With r2SCAN, we obtain for CdHgTe2 [I-42d, No. 122] a unit-cell edge length a of 6.562 Å, a unit-cell edge length c of 13.14 Å, a ρ of 6.669 g cm⁻³ and a ⟨d_NN⟩ of 2.841 Å.